Simulation summary

At the transition-state theory on rev-vdW-DF2//r²SCAN+rVV10 level, the reaction O-H* + Ru(EtCp)2 → O-Ru(EtCp)* + EtCpH (Ru(EtCp)2 = bis(ethylcyclopentadienyl)ruthenium) at a full inhibitor layer of acetylacetone (enol) (bound by Hacac → C5H7O2* + H*; 0.7 per nm²) on amorphous SiO$_{2}$ with 4.1×10¹⁴ OH/cm² (in-plane cell area 1.45 nm², pressure of the gas 10 Pa) (remark: not checked against measurements; one patch of a glass that a learned potential made; the slab has a lower form; with estimated vibrations) shows a Arrhenius activation energy of the reaction from the adsorbed state (250 °C) of 1.92 eV, a log10 of the rate constant of the reaction from the adsorbed state in s⁻¹ (250 °C) of -7.4, a log10 of the reverse rate constant in s⁻¹ (250 °C) of 1.7, a Arrhenius activation energy of desorption of the gaseous product (250 °C) of 1.99 eV, a log10 of the rate constant of desorption of the gaseous product in s⁻¹ (250 °C) of -1.4 and a log10 of the forward rate per site in s⁻¹, ignoring the reverse reaction (250 °C) of -13.2. At the transition-state theory on r²SCAN+rVV10 level, the reaction O-H* + MoCp2H2 → O-MoH2(C5H5)* + CpH (MoCp2H2 = bis(cyclopentadienyl)dihydridomolybdenum) at a full inhibitor layer of acetylacetone (enol) (bound by Hacac + OH* → C5H7O2* + H2O; 3.6 per nm²) on amorphous Al$_{2}$O$_{3}$ with 7.2×10¹⁴ OH/cm² (in-plane cell area 1.11 nm², pressure of the gas 10 Pa) (remark: not checked against measurements; from a constrained structure, not a true saddle; one patch of a glass that a learned potential made; the slab has a lower form; with estimated vibrations) shows a Arrhenius activation energy of the reaction from the adsorbed state (250 °C) of 4.74 eV, a log10 of the prefactor of the reaction from the adsorbed state in s⁻¹ (250 °C) of 12.3, a log10 of the rate constant of the reaction from the adsorbed state in s⁻¹ (250 °C) of -33.4 and a log10 of the reaction probability per collision (250 °C) of -45.3.